formula  symmetry  case  theory  E_f [eV]
HfNbN₂  P6̄m2  Cᵢ (q = 0) center, 48-atom cell, chemical potentials of the pure elements  DFT-r2SCAN  4.9
Ti6RuCu5  P4mm  neutral Cu vacancy (site 3 of 5), 48-atom cell, from the pure elements  PET-OMat-S (machine-learned potential)  1.2